ordered Hf0.5Zr0.5O2 (Pc), complex formed by La at the Hf position and Ta at the Hf position, polar orthorhombic phase, Hf and Zr in alternate (001) planes, charge +1, spin 1/2, about C1 symmetry, nucleus: O with 2 Hf at 2.03 to 2.15 Å and 1 Zr at 2.16 Å, 4.55 Å from the atom with the most spin by r²SCAN on HSE06 geometries (remark: a lower, rearranged state exists) → e²qQ/h for ¹⁷O 1.24 MHz, net unpaired spin inside the atomic Voronoi polyhedron 0.033 electrons
ferroelectric orthorhombic hafnium dioxide, complex formed by Si at the Hf position and Y at the Hf position, charge 0, spin 1/2, about C1 symmetry, nucleus: O with 3 Hf at 2.08 to 2.22 Å and 1 O at 2.19 Å, 2.19 Å from the atom with the most spin by r²SCAN on HSE06 geometries (remark: a lower, rearranged state exists; the electron may be partly the host's own) → e²qQ/h for ¹⁷O -4.22 MHz, net unpaired spin inside the atomic Voronoi polyhedron 0.348 electrons
α-aluminium oxide, Os at the Al position, charge -2, spin 1/2, about C1 symmetry, nucleus: O with 4 Al at 1.84 to 2.01 Å, 3.2 Å from the atom with the most spin by r²SCAN on HSE06 geometries (remark: this charge is never the stable one) → e²qQ/h for ¹⁷O 1.95 MHz, net unpaired spin inside the atomic Voronoi polyhedron 0.007 electrons
monoclinic zirconium oxide, complex formed by Nb at the Zr position and a native O interstitial, charge -2, spin 1/2, about C1 symmetry, nucleus: O with 2 Zr at 2.03 to 2.13 Å and 1 Nb at 2.06 Å, 2.06 Å from the atom with the most spin by r²SCAN on HSE06 geometries → e²qQ/h for ¹⁷O -1.58 MHz, net unpaired spin inside the atomic Voronoi polyhedron 0.036 electrons